Simulation summary

Task: estimate the LDA result for Sb replacing Se (site 1 of 2) in MnSe in R-3m (site fraction 1/12) (remark: not the ground state).
Answer: N(E) within ~0.4 eV of E_F 0.637 states/eV per atom, spin polarisation near the Fermi level -10.55 %, total spin magnetic moment of the cell 49.71 Bohr magnetons and largest local spin magnetic moment μ_spin 4.244 Bohr magnetons

Task: estimate the HSE result for the BeHg₃S₄ (100) surface in I-42m (thickness t = 8.4 Å).
Answer: calculated E_gap 1.81 eV

Task: estimate the rMGGAC result for an ultrathin sheet of brucite-type H₂CoO₂ (2 ML).
Answer: spin polarisation near the Fermi level -100 % and largest local spin magnetic moment μ_spin 2.768 Bohr magnetons

Q: What does LDA give for Ni replacing Ti in C54 TiSi₂ (site fraction 1/12) (remark: doubtful: it includes the strain energy of another functional's geometry)?
A: The substitution energy E_sub is 2.20 eV.